C12H6Cl2N4O5 (space group #2) was studied in r2SCAN+rVV10, where its average electron effective mass equals 6.70 m0. C4H12F6N10Si (space group P-1) was studied in r2SCAN+rVV10, where its average electron effective mass equals 3.00 m0. FrOH·H2O (space group #36) was studied in r2SCAN, where its average electron effective mass equals 0.36 m0. Within r2SCAN, K3PtHS2O6Cl2 (space group #36) is found to have an average electron effective mass of 1.40 m0.